DFT results

r2SCAN+U run on TlFe(AsO4)2 in I-4m2 finished: average QTAIM charge of Tl = 1.87 e, average QTAIM charge of Fe = 2.04 e, average QTAIM charge of As = 2.81 e, average QTAIM charge of O = -1.19 e
r2SCAN+rVV10 run on Ag6Br5F in P3m1 finished: average QTAIM charge of Ag = 0.48 e, average QTAIM charge of Br = -0.43 e, average QTAIM charge of F = -0.75 e
r²SCAN run on Ru4Al3P in Pmmm finished: average QTAIM charge of Ru = -1.52 e, average QTAIM charge of Al = 2.09 e, average QTAIM charge of P = -0.19 e
r2SCAN+U+rVV10 run on K3Cr2Cl7 in I4/mmm finished: average QTAIM charge of K = 0.88 e, average QTAIM charge of Cr = 1.38 e, average QTAIM charge of Cl = -0.77 e
r2SCAN+rVV10 run on Sr2GaO3Br in P4/nmm finished: average QTAIM charge of Sr = 1.58 e, average QTAIM charge of Ga = 1.90 e, average QTAIM charge of O = -1.43 e, average QTAIM charge of Br = -0.78 e
r2SCAN+U run on Rb5LiNiSi2O8 in C2/c finished: average QTAIM charge of Rb = 0.86 e, average QTAIM charge of Li = 0.88 e, average QTAIM charge of Ni = 0.96 e, average QTAIM charge of Si = 3.27 e, average QTAIM charge of O = -1.58 e
r2SCAN+rVV10 run on RbAgCu2Br4 in I222 finished: average QTAIM charge of Rb = 0.84 e, average QTAIM charge of Ag = 0.48 e, average QTAIM charge of Cu = 0.45 e, average QTAIM charge of Br = -0.56 e
r²SCAN run on Ti3VGa2C2 in P3m1 finished: average QTAIM charge of Ti = 1.50 e, average QTAIM charge of V = 1.24 e, average QTAIM charge of Ga = -0.87 e, average QTAIM charge of C = -2.00 e
r²SCAN run on MgTa4Rh5 in P4/mmm finished: average QTAIM charge of Mg = 1.57 e, average QTAIM charge of Ta = 1.16 e, average QTAIM charge of Rh = -1.24 e
r2SCAN+rVV10 run on SrHgGeS4 in Ama2 finished: average QTAIM charge of Sr = 1.58 e, average QTAIM charge of Hg = 0.61 e, average QTAIM charge of Ge = 1.44 e, average QTAIM charge of S = -0.91 e
r²SCAN run on MnNi2Ir in P4/mmm finished: average QTAIM charge of Mn = 0.84 e, average QTAIM charge of Ni = 0.00 e, average QTAIM charge of Ir = -0.84 e
r²SCAN run on VFeNiGa in F-43m finished: average QTAIM charge of V = 0.99 e, average QTAIM charge of Fe = -0.31 e, average QTAIM charge of Ni = -0.63 e, average QTAIM charge of Ga = -0.05 e
r2SCAN+rVV10 run on RhVTe4 in Cm finished: average QTAIM charge of Rh = -0.23 e, average QTAIM charge of V = 1.12 e, average QTAIM charge of Te = -0.22 e
r²SCAN run on PrIr3B2 in P6/mmm finished: average QTAIM charge of Pr = 1.62 e, average QTAIM charge of Ir = -0.55 e, average QTAIM charge of B = 0.02 e
r²SCAN run on Ti3TaN4 in Pm-3m finished: average QTAIM charge of Ti = 1.78 e, average QTAIM charge of Ta = 2.17 e, average QTAIM charge of N = -1.88 e
r²SCAN run on VAuAl in P4/nmm finished: average QTAIM charge of V = 0.18 e, average QTAIM charge of Au = -1.35 e, average QTAIM charge of Al = 1.18 e